Calculated properties

formula & space group & theory & intensity reflection coefficient at 450 nm [%] & intensity reflection coefficient at 550 nm [%] & intensity reflection coefficient at 633 nm [%] & intensity reflection coefficient at 650 nm [%] \\
\hline
Ag2Zn & I4/mmm & r2SCAN & 59 & 89 & 94 & 95 \\